DFT results

Formula, Symmetry, Method, Result
Ca1 O6 Ru1 Ti1, P-3, r²SCAN, average QTAIM charge of Ca 1.67 e; average QTAIM charge of Ti 2.32 e; average QTAIM charge of Ru 2.26 e; average QTAIM charge of O -1.04 e
Al1 As3 Na1 Sr2, C2/m, r2SCAN+rVV10 shifted to the HSE06 gap, long-wavelength refractive index 2.83; electronic contribution to the dielectric constant 7.98; 589 nm refractive index 3.23; birefringence in the long-wavelength limit 0.197; birefringence at a wavelength of 589 nm 0.356; threshold energy for direct absorption of 1 per micrometer 1.66 eV